(001)-oriented polar orthorhombic Hf0.5Zr0.5O2 (space group Pca2_1) between short-circuited (110)-oriented molybdenum electrodes, 8 cation planes thick, ordered alloy, bcc Mo strained to fit the film, abrupt single-domain model, polarization counted from cubic fluorite, with V in place of all the outermost cations and 1/2 O added for each outermost cation at its top interface, at the bottom electrode / LDA on r2SCAN+rVV10 geometries (remark: the same calculation in r2SCAN+rVV10 missed its lab check; sensitive to spin; includes any change in the interface's bonding) / change in the electron barrier on polarization switching (pointing away from the electrode minus toward it) 0.20 eV
a shorted capacitor of polar (Pca21) ZrO2 (001) between Ti-ended TiN(111) electrodes, 8 cation planes thick, rock-salt TiN strained to fit the film, abrupt single-domain model, polarization counted from cubic fluorite, with 1/2 H added for each outermost cation at its top interface, at the top electrode / PBEsol on r2SCAN+rVV10 geometries (remark: the same calculation in r2SCAN+rVV10 missed its lab check; a band edge is near the Fermi level in r2SCAN+rVV10, so carriers may spill into the film; electrons in the film probably pin an interface's barrier; includes any change in the interface's bonding) / change in the electron barrier on polarization switching (pointing away from the electrode minus toward it) 0.09 eV
short-circuited Pd(110)/wurtzite Al0.67Sc0.33N(0001)/Pd(110) capacitor, 8 cation planes thick, ordered alloy with zigzag chains of the rarer cation, fcc Pd strained to fit the film, abrupt single-domain model / spin-polarized r2SCAN+rVV10 on geometries relaxed without spin (remark: the same calculation in r2SCAN+rVV10 missed its lab check; the electrode is strained by up to 5.6%; an electrode reconstructed; includes any change in the interface's bonding) / change in the electron barrier on polarization switching (pointing away from the electrode minus toward it) 0.79 eV
shorted thin-film capacitor of wurtzite-structured AlN(0001) with Ti-terminated TiN(111) as top and bottom electrodes, 8 cation planes thick, rock-salt TiN strained to fit the film, abrupt single-domain model, with 2/3 N added for each outermost cation at its top interface, at the top electrode / RPBE on r2SCAN+rVV10 geometries (remark: the same calculation in r2SCAN+rVV10 missed its lab check; an electrode reconstructed; includes any change in the interface's bonding) / change in the electron barrier on polarization switching (pointing away from the electrode minus toward it) 0.12 eV
shorted thin-film capacitor of wurtzite-structured Al0.75Y0.25N(0001) with Ta-terminated TaC(111) as top and bottom electrodes, 8 cation planes thick, ordered alloy with zigzag chains of the rarer cation, rock-salt TaC strained to fit the film, abrupt single-domain model / PBEsol with a finer k-mesh on r2SCAN+rVV10 geometries (remark: the same calculation in r2SCAN+rVV10 missed its lab check; the electrode is strained by up to 6.2%; includes any change in the interface's bonding) / change in the electron barrier on polarization switching (pointing away from the electrode minus toward it) -0.25 eV